formula & system & theory & remark & CBM of the slab's upper half vs. vacuum [eV] \\
\hline
a rearranged form of amorphous SiO2 with OH, after adsorbing 2.8 HF per nm² & 1.45 nm² cell & HSE06//r2SCAN+rVV10 & a rebuilt layer, which a real surface needn't reach; one patch of a glass that a learned potential made & -1.86 \\
hydroxylated h-La$_2$O$_3$(0001) (rearranged, surface OH) after OH → Br substitution at 7.5 nm⁻² & 1.20 nm² surface cell & r2SCAN+rVV10 & a rebuilt layer, which a real surface needn't reach & -2.80 \\